First-principles data

formula	symmetry	functional	remark	result
ordered ZnSn$_{0.5}$Si$_{0.25}$Ge$_{0.25}$N$_{2}$	P1	PBE+D3	-	m$_{h}$* (harmonic average over directions) 0.492 m₀
ordered CsPbBr$_{0.5}$Cl$_{2.5}$	I4/mmm	DFT-LDA	-	m$_{h}$* (harmonic average over directions) 0.162 m₀
YScAl$_{2}$O$_{6}$ (yttrium scandium aluminum oxide)	Imm2	r2SCAN meta-GGA	-	m$_{h}$* (harmonic average over directions) 1.170 m₀
BiSbSe$_{2}$Te	R3m	r²SCAN+D4	-	m$_{h}$* (harmonic average over directions) 0.128 m₀
ordered Zn$_{0.375}$Hg$_{0.125}$Cd$_{0.5}$Te	C2	PBEsol+D3(BJ)	-	m$_{h}$* (harmonic average over directions) 0.144 m₀
KRbNiO$_{2}$ (potassium rubidium nickel oxide)	Cmcm	r2SCAN meta-GGA	doubtful	m$_{h}$* (harmonic average over directions) 1.941 m₀
CaGe2Sn3O6	Cm	DFT (PBEsol)	-	m$_{h}$* (harmonic average over directions) 1.601 m₀; highest phonon frequency at q = 0 for the cell used in the calculation 556.4 1/cm
Ta$_{2}$Fe$_{2}$BiSb (tantalum iron bismuth antimonide)	P$\bar{4}$m2	r2SCAN meta-GGA	-	m$_{h}$* (harmonic average over directions) 0.911 m₀; mixing enthalpy with respect to F$\bar{4}$3m TaFeSb and F$\bar{4}$3m TaFeBi 5.334 meV atom⁻¹
In$_{2}$GeSiO$_{7}$	Cm	revPBE	doubtful	m$_{h}$* (harmonic average over directions) 2.485 m₀
ordered LiCl$_{0.75}$Br$_{0.25}$	R$\bar{3}$m	DFT (PBE)	-	m$_{h}$* (harmonic average over directions) 0.892 m₀; isotropic shear modulus μ (Hill approximation) 18.89 GPa; aggregate Young's modulus Y (VRH) 46.91 GPa; elastic constant C$_{11}$ 58.17 GPa; elastic constant C$_{12}$ 18.16 GPa
ordered ScAl$_{0.5}$Ga$_{0.5}$O$_{3}$	R3	r2SCAN meta-GGA	-	m$_{h}$* (harmonic average over directions) 1.843 m₀
HfZrGeTiO8	P2	r2SCAN meta-GGA	doubtful	m$_{h}$* (harmonic average over directions) 2.323 m₀
ordered Sn$_{0.75}$Si$_{0.25}$C	P$\bar{4}$3m	r2SCAN meta-GGA	-	m$_{h}$* (harmonic average over directions) 0.503 m₀; highest phonon frequency at q = 0 for the cell used in the calculation 698.5 1/cm; mixing enthalpy with respect to F$\bar{4}$3m SnC and F$\bar{4}$3m SiC 72.03 meV atom⁻¹
Mg$_{2}$PCl	P$\bar{6}$m2	DFT (PBE)	doubtful	m$_{h}$* (harmonic average over directions) 0.649 m₀
BiSbO2Br2	Imma	DFT-LDA	-	m$_{h}$* (harmonic average over directions) 1.159 m₀
Pt$_{3}$ZnSO$_{5}$	Pm	r2SCAN meta-GGA	doubtful	m$_{h}$* (harmonic average over directions) 0.707 m₀